{"compound": "CoRhCu2Al4", "space_group": "Cmm2, No. 35", "method": "HSE", "remark": "doubtful: it includes the strain energy of another functional's geometry", "ΔE_mix vs. Cmme RhCuAl2 and Cmme CoCuAl2 [meV per atom]": 9.144}